Q: What does DFT (PBEsol) give for CdSnZn₂Te₄ (C2, monoclinic)?
A: The unit cell dimension a is 9.200 Å, the lattice parameter b is 12.51 Å, the cell parameter along the c axis is 6.513 Å, the ρ is 5.458 g/cm³ and the nearest-neighbor distance averaged over all atoms is 2.713 Å.

Q: What does r2SCAN meta-GGA give for Zr3GeN (Cmcm)?
A: The unit cell dimension a is 3.495 Å, the lattice parameter b is 11.18 Å, the cell parameter along the c axis is 8.643 Å, the ρ is 7.086 g/cm³ and the nearest-neighbor distance averaged over all atoms is 2.377 Å.